Computed values

With r²SCAN+rVV10, we obtain for a (105)-oriented surface of orthorhombic Sn4SrTe5 (Immm) (Sn4SrTe5-terminated, with Sn4SrTe5 beneath, from the bulk band edges) an ionization potential (IP) of 4.0 eV.

With r²SCAN, we obtain for a (10-1)-oriented surface of monoclinic Al2As4Ca3 (C2/c) (Al-terminated, with CaAs beneath, from the bulk band edges) an ionization potential (IP) of 4.0 eV.

Calculations on a (101)-oriented surface of suredaite (PbS3Sn) (Pb-terminated, with a half layer of S, S, PbS and Sn beneath, from the bulk band edges) with r²SCAN+rVV10 yield an ionization potential (IP) of 4.6 eV.

Calculations on the (100) surface of Y2SnTe4 (C2/m) (ending in half a plane of Sn over Te, from the bulk band edges) with r²SCAN+rVV10 yield an ionization potential (IP) of 4.6 eV.

With HSE, we obtain for a (010)-oriented surface of monoclinic Ca2CrO7V (Cm) (Ca-terminated, with 2 O beneath, from the bulk band edges) an ionization potential (IP) of 5.3 eV.

With HSE, we obtain for the (112) surface of SrCu2(BO3)2 (I4/mcm) (ending in O (out of 3 O) over B, 2 O, Cu, 2 O (out of 3 O) and Sr2Cu2B2O2, from the bulk band edges) an ionization potential (IP) of 6.7 eV.

Calculations on a (110)-oriented surface of tetragonal Cd4SSeTe2 (I-42m) (Cd2SeS-terminated, with Cd2Te2 beneath, from the bulk band edges) with r²SCAN+rVV10 yield an ionization potential (IP) of 5.6 eV.

Calculations on a (001)-oriented surface of tetragonal AgCuHgSe4Si (I-4) (terminated by Cu (out of AgCu), with 2 Se beneath, from the bulk band edges) with r²SCAN yield an ionization potential (IP) of 5.0 eV.

With r²SCAN, we obtain for a (100)-oriented surface of double perovskite Ba2InO6Sb (O-terminated, with 2 Ba beneath, from the bulk band edges) an ionization potential (IP) of 4.2 eV.

Calculations on a (10-1)-oriented surface of monoclinic KPrS4Si (P21) (Pr-terminated, with S beneath, from the bulk band edges) with HSE (remark: 4f levels left out) yield an ionization potential (IP) of 5.7 eV.

With r²SCAN+rVV10, we obtain for a (101)-oriented surface of tetragonal Cu2MgSnTe4 (I-42m) (terminated by a half layer of Mg, with Te beneath, from the bulk band edges) an ionization potential (IP) of 5.2 eV.

With HSE, we obtain for the (100) surface of RbNTeO3F4 (P-1) (ending in O over O, half a plane of N2F4 and Rb, from the bulk band edges) an ionization potential (IP) of 9.0 eV.

With r²SCAN, we obtain for a (110)-oriented surface of tetragonal La3N11Si6 (P4bm) (terminated by a half layer of La, with 2 N beneath, from the bulk band edges) an ionization potential (IP) of 3.5 eV.

With HSE, we obtain for a (10-1)-oriented surface of monoclinic As5ITe7 (Cm) (Te-terminated, with Te and Te beneath, from the bulk band edges) an ionization potential (IP) of 5.0 eV.

Calculations on a (11-20)-oriented surface of rhombohedral NbO12P3Sn (R3c) (terminated by 4 O, with P and 2 P beneath, from the bulk band edges) with HSE yield an ionization potential (IP) of 11.8 eV.

With r²SCAN+rVV10, we obtain for a (001)-oriented surface of monoclinic Ba2Sb3 (P21/c) (terminated by a half layer of Ba, with a half layer of Ba and Sb beneath, from the bulk band edges) an ionization potential (IP) of 2.2 eV.